DFT results

formula; space group; case; functional; result
monoclinic AlBN2; Cm, No. 8; -; rev-vdW-DF2; volume 9 Å³ per atom
trigonal ZrSn2S5Se; P3m1, No. 156; ε_biax = +0.8% in the (0001) plane; rVV10; volume 24 Å³ per atom
RhAl3; P63/mmc; -; PBEsol+DMFT; "largest long-lived d-shell local moment in the paramagnetic state 0.014 μ_B; largest instantaneous d-shell magnetic moment 1.108 μ_B; quasiparticle mass enhancement 1.016"
rhombohedral CuGePSe; R3m, No. 160; -; MN15-L; calculated E_gap 0.0 eV